First-principles data

compound, space group, case, theory, remark, result
Zr3VSe8, R-3m, -, rVV10, -, density of states within about 0.4 eV of the Fermi level 0.407 states/eV per atom; spin polarisation near the Fermi level 64.85 %; largest spin moment on one atom 1.264 μB
Zr3C2Sn, "P6_3/mmc, No. 194", -, HISS, -, density of states within about 0.4 eV of the Fermi level 0.218 states/eV per atom
VPt12Pd3, "P4/mmm, No. 123", -, DFT (LDA), -, density of states within about 0.4 eV of the Fermi level 1.363 states/eV per atom
Y6Ge2Se3S, "P-1, No. 2", "neutral S_Ge, supercell of 36 atoms", r2SCAN+SOC, -, density of states within about 0.4 eV of the Fermi level 0.305 states/eV per atom
InGa4PSb4, "R3m, No. 160", -, DFT (PBEsol), doubtful: it relaxed to a cell whose proportions differ from the given one's by over 8%, density of states within about 0.4 eV of the Fermi level 0.080 states/eV per atom
rocksalt ScN, -, "Hf_Sc, with 12.5% hafnium", DFT (PBEsol), -, density of states within about 0.4 eV of the Fermi level 0.101 states/eV per atom
Zr2CuAs4, "P-4m2, No. 115", "Sn_As (site 1 of 3), site fraction 1/16", DFT (r2SCAN), -, density of states within about 0.4 eV of the Fermi level 0.227 states/eV per atom
SrCuAl2, "R-3m, No. 166", "Zr_Sr, site fraction 1/8", DFT (r2SCAN), -, density of states within about 0.4 eV of the Fermi level 0.498 states/eV per atom
Ge2Si5C, "P3m1, No. 156", -, HSEsol, -, density of states within about 0.4 eV of the Fermi level 0.037 states/eV per atom
Zr4O, "R-3, No. 148", -, HISS, -, density of states within about 0.4 eV of the Fermi level 0.349 states/eV per atom
La6In2NF, "Fm-3m, No. 225", "Ge_In, site fraction 1/8", MS-PBEl, -, density of states within about 0.4 eV of the Fermi level 0.723 states/eV per atom
AuGa2Se4, "P-42m, No. 111", "neutral v_Se, supercell of 28 atoms", DFT (r2SCAN), -, density of states within about 0.4 eV of the Fermi level 0.358 states/eV per atom
HfTiMoSi6, "P2, No. 3", "Sc_Ti, site fraction 1/4", DFT (PBEsol), -, density of states within about 0.4 eV of the Fermi level 0.300 states/eV per atom
HfZrN2, Pmmn, -, DFT (r2SCAN), -, density of states within about 0.4 eV of the Fermi level 0.242 states/eV per atom
Zr5Si4, "P6_3/mcm, No. 193", "Ge_Si (13-fold site), site fraction 1/16", vdW-DF-cx, -, density of states within about 0.4 eV of the Fermi level 0.526 states/eV per atom
Zr5TaGe4, "P4/m, No. 83", "In_Ge, site fraction 1/12", hybrid DFT (HSE06), -, density of states within about 0.4 eV of the Fermi level 0.532 states/eV per atom
CaMg4Ir, "Pmma, No. 51", "Co_Ir, site fraction 1/4", r2SCAN+rVV10, -, density of states within about 0.4 eV of the Fermi level 0.526 states/eV per atom
Pd7Cu3, "C2/m, No. 12", -, DFT (PBEsol), -, density of states within about 0.4 eV of the Fermi level 1.041 states/eV per atom
Au7Bi, "Fm-3m, No. 225", "neutral v_Au (next to 10 Au and 2 Bi), supercell of 32 atoms", DFT (PBEsol), -, density of states within about 0.4 eV of the Fermi level 0.346 states/eV per atom
Ba3MnSb2O9, "P-3m1, No. 164", "Mo_Sb, site fraction 1/4", DFT (r2SCAN), -, density of states within about 0.4 eV of the Fermi level 0.169 states/eV per atom; spin polarisation near the Fermi level -10.90 %; net spin moment of the cell 9.866 μB; largest spin moment on one atom 4.449 μB
ZrIr3B4, P63/m, "Hf substituting for Zr, 16.7% Hf", AM05, -, density of states within about 0.4 eV of the Fermi level 0.274 states/eV per atom
Sn5Ge9, "Imm2, No. 44", -, rVV10, -, density of states within about 0.4 eV of the Fermi level 0.106 states/eV per atom
Sr5Si2As, "I4/mcm, No. 140", "neutral As_i, supercell of 32 atoms", r2SCAN+SOC, -, density of states within about 0.4 eV of the Fermi level 0.252 states/eV per atom
Pt7NiSi8, "Pm, No. 6", "Au_Pt (site 7 of 7), site fraction 1/14", DFT (r2SCAN), -, density of states within about 0.4 eV of the Fermi level 0.266 states/eV per atom
Mn2IrSi, "F-43m, No. 216", "Ge_Si, site fraction 1/8", DFT (r2SCAN), -, density of states within about 0.4 eV of the Fermi level 0.655 states/eV per atom; spin polarisation near the Fermi level -16.94 %; net spin moment of the cell 56.09 μB; largest spin moment on one atom 3.894 μB
ZrPt6Ag, P4/mmm, "Zn substituting for Pt (next to 4 Ag and 8 Pt), 4.17% Zn", DFT (r2SCAN), -, density of states within about 0.4 eV of the Fermi level 0.667 states/eV per atom
CaAl2Si2, "P6_3/mmc, No. 194", "Pb_Si, site fraction 1/12", SOGGA, -, density of states within about 0.4 eV of the Fermi level 0.229 states/eV per atom
Zr2Fe8SiGe3, "Amm2, No. 38", -, DFT (PBEsol), -, density of states within about 0.4 eV of the Fermi level 0.928 states/eV per atom; spin polarisation near the Fermi level -0.45 %; shear modulus (Hill average) 95.40 GPa; Young's modulus (Hill average) 247.6 GPa; highest zone-centre vibration of the computed cell 441.5 cm⁻¹; largest spin moment on one atom 1.038 μB
L12 MnNi3, "Pm-3m, No. 221", "Re_Ni, site fraction 1/24", DFT (PBEsol), doubtful, density of states within about 0.4 eV of the Fermi level 1.065 states/eV per atom; spin polarisation near the Fermi level 14.63 %; net spin moment of the cell 33.5 μB; largest spin moment on one atom 3.058 μB
MgYAg, "P-62m, No. 189", -, BEEF-vdW, -, density of states within about 0.4 eV of the Fermi level 0.888 states/eV per atom
Sr3Ru4Sn4, I-42m, -, DFT (r2SCAN), -, density of states within about 0.4 eV of the Fermi level 0.651 states/eV per atom
Ba4In2O, I41/amd, "Bi substituting for In, 1 in 8", DFT (PBEsol), -, density of states within about 0.4 eV of the Fermi level 0.458 states/eV per atom